First-principles data

When a surface Ru atom (bonded to 9 Ru, and to In of the adsorbate; level with the adsorbate-free surface's top heavy atom; one of 3 alike) beside reacted InMe3 (split into CH3In (on Ru) and 2 × CH3 (on Ru)) on bare Ru(0001) (coverage 0.99 per nm²) is calculated with r2SCAN+rVV10 (remark: other products may be lower), the shortest Ru-Ru bond distance is 2.56 Å, the length of the longest ruthenium–ruthenium bond is 2.76 Å and the r(Ru_surf–In_ads) is 2.69 Å.